Computed values

Crystal & Space group & Case & Method & Remark & Total energy with respect to the P3m1 configuration with 40% unlike-atom pairs [meV per atom] \\
\hline
InGaAl2P4 & P3m1 & P3m1 order with 10% unlike pairs & PW91 & doubtful: it includes the strain energy of another functional's geometry & -0.694 \\
In2GaAlN4 & P3m1 & P3m1 order with 20% unlike pairs & MACE-MPA-0+D3(BJ) (machine-learned potential) & - & 8.569 \\